Simulation summary

At the r²SCAN level, RuAsS in No. 4 shows a heat of formation of -0.6 eV/atom. At the PBEsol level, NaIn3 in No. 221 shows a heat of formation of -0.1 eV/atom. According to r²SCAN, Ti2ZrRuN4 in P-6m2 has a heat of formation of -1.0 eV/atom. According to r²SCAN+rVV10, Ti8Fe2InGa5 in No. 139 has a heat of formation of -0.4 eV/atom. At the r²SCAN level, HfAuCu4 in No. 216 shows a heat of formation of -0.3 eV/atom. At the r²SCAN level, Cd2Sn2STe3 in No. 47 shows a heat of formation of -0.4 eV/atom. At the BLYP level, BaYAgTe3 in Cmcm shows a heat of formation of -1.4 eV/atom. According to MS-PBEl, Au2AgSn4 in No. 166 (remark: doubtful: it includes the strain energy of another functional's geometry) has a heat of formation of -0.2 eV/atom. At the MACE-MPA-0 (machine-learned potential) level, Sc4InGaN2 in P-6m2 shows a heat of formation of -1.2 eV/atom. At the r²SCAN+rVV10 level, C2H4Sb4 in No. 14 (remark: doubtful: it includes the strain energy of another functional's geometry) shows a heat of formation of 0.7 eV/atom. According to SCAN+rVV10, C10H16N2O3Se4 in No. 15 has a heat of formation of -0.1 eV/atom. At the PET-OMat-S (machine-learned potential) level, Cd2ScPd3 in No. 123 shows a heat of formation of -0.6 eV/atom. According to BLYP, Ti4B3C in No. 221 (remark: doubtful: it includes the strain energy of another functional's geometry) has a heat of formation of -0.5 eV/atom. According to AM05, Ti5Pt4NiGe5 in R3m (remark: doubtful: it includes the strain energy of another functional's geometry) has a heat of formation of -0.8 eV/atom. At the PET-OMAD-S (machine-learned potential) level, Rb4KNaSb2 in No. 187 shows a heat of formation of -0.4 eV/atom. At the PBEsol level, Nb2Rh2TlSb in No. 122 shows a heat of formation of -0.3 eV/atom. According to SevenNet-l3i5 (machine-learned potential), L21 InMnAu2 has a heat of formation of -0.1 eV/atom. According to PET-MAD-S 1.6 (machine-learned potential), ScAgHfS4 in No. 74 has a heat of formation of -1.7 eV/atom. According to r²SCAN+rVV10, Mo5Al2C2N in R-3m (remark: doubtful: it includes the strain energy of another functional's geometry) has a heat of formation of -0.1 eV/atom. According to MACE-MPA-0 (machine-learned potential), MoRuCu in No. 107 has a heat of formation of 0.1 eV/atom. At the PBEsol+D3(BJ) level, AgInSe2 in R-3m (remark: doubtful: it includes the strain energy of another functional's geometry) shows a heat of formation of -0.3 eV/atom. Measurements on AgInSe2 (I-42d) find a formation enthalpy of -241.8 kJ/mol, or -0.6265 eV/atom. According to rev-vdW-DF2, Cu2TeBr6 in No. 148 has a heat of formation of -0.5 eV/atom. According to AM05, AgCuIn2Te4 in No. 82 (remark: doubtful: it includes the strain energy of another functional's geometry) has a heat of formation of -0.2 eV/atom. At the RPA@r²SCAN level, SnSi3C2Ge2 in No. 115 shows a heat of formation of 0.1 eV/atom.